{"compound": "Li2NiO2", "space_group": "P-3m1, No. 164", "method": "r²SCAN+U", "total magnetic moment per atom [Bohr magnetons per atom]": 0.0}
{"compound": "Be2Si2C3", "space_group": "I-4m2, No. 119", "method": "r²SCAN", "electron effective mass for density of states calculations [mₑ]": 0.53, "DOS effective mass m_d* for holes [mₑ]": 2.80, "smallest vertical gap to the next band up among states near the conduction band edge [eV]": 2.00, "effective electron mass m_n* in the direction of lowest mass [mₑ]": 0.29, "effective electron mass m_n* in the direction of largest mass [mₑ]": 0.33, "energy of the lowest opposite-spin conduction state above the conduction band minimum [eV]": 0.00}
{"compound": "ordered CdSiAs0.5P1.5", "space_group": "C2, No. 5", "method": "DD-RSH-CAM with spin-orbit coupling", "computed E_gap [eV]": 1.9}
{"compound": "Cu2GeO3", "space_group": "P6_3/m, No. 176", "method": "r²SCAN", "ΔH_f [eV/atom]": -1.0}
{"compound": "CaPdO3", "space_group": "P2_1/m, No. 11", "method": "r²SCAN", "total magnetic moment per atom [Bohr magnetons per atom]": 0.0}
{"compound": "Mg4SbTe2I", "space_group": "I-42m, No. 121", "method": "r²SCAN+rVV10", "V/N [Å³ per atom]": 34}
{"compound": "Y15Ge32", "space_group": "P321, No. 150", "method": "r²SCAN", "ΔH_f [eV/atom]": -0.6}
{"compound": "Ba2AgAsSe", "space_group": "P6_3/mmc, No. 194", "system": "(10-11) slab", "method": "r²SCAN+rVV10", "remark": "may be polar", "surface energy [J/m^2]": 0.8}